First-principles data

Task: estimate the r²SCAN on HSE06 geometries result for Ag on Si's site next to interstitial H in diamond cubic Si (Fd-3m) (charge +1, spin 1/2, about C1 symmetry, nucleus: Ag with 1 H at 1.77 Å and 4 Si at 2.40 to 2.77 Å, part of the defect, 2.52 Å from the atom with the most spin).
Answer: site spin magnetisation (Voronoi-cell integration) 0.123 electrons

Task: estimate the PBEsol on HSE06 geometries result for a F_i-F_C pair in 4H-SiC (#186) (4H polytype, charge +1, spin 1/2, on the quasi-cubic site of C, about C1 symmetry, nucleus: F with 2 Si at 1.76 to 1.80 Å, part of the defect, 2.95 Å from the atom with the most spin) (remark: probably depends on the cell's size).
Answer: site spin magnetisation (Voronoi-cell integration) 0.030 electrons